Ti4CO5 [P-1], point defect Hf_Ti (next to 1 C and 5 O), substituted fraction x = 1/12 / r2SCAN (remark: doubtful: the cell may not be fully relaxed) / unit-cell parameter a: 3.010 Å / length of lattice vector b: 5.905 Å / cell parameter along the c axis: 6.572 Å / mean dopant–neighbour distance over the 6 closest atoms: 2.115 Å / relative variation of the volume per atom: 0.641 %
(001) CsI4 surface [P2_1/c], film thickness 15.3 Å / r2SCAN / mean nearest-neighbour (NN) spacing: 3.091 Å / film thickness measured between the outermost atomic centers: 14.37 Å / shortest interatomic distance d_min: 2.809 Å